the aqueous cleavage of the Ge-Si bond of Ge(OH)2-Si on an edge of a ten-atom cage cut from silicon and capped with H, as on a (100) face, with Si elsewhere (a cluster model of SiGe) by water, 3 further explicit waters, in pure water, direct path with no adduct / LC-ωPBE-D3(BJ)/SMD//B3LYP-D4 (remark: this method missed its lab check; no saddle was found, so a constrained structure stands in for it) / ΔG(separated reactants → TS1) at 25 °C for Ge–Si cleavage with Ge–O formation and H transfer: 149.2 kJ mol⁻¹
aqueous Si-Br bond hydrolysis in the halogen-etched Si model cluster Si(SiH3)3-Br, 2 additional explicit water molecules, pure water, associative mechanism / ωB97M-V/C-PCM//B3LYP-D4 (remark: this method missed its lab check; no saddle was found, so a constrained structure stands in for it) / activation free energy from the separated reactants to the first transition state (Si–O bond formation) at 25 °C: 30.3 kJ mol⁻¹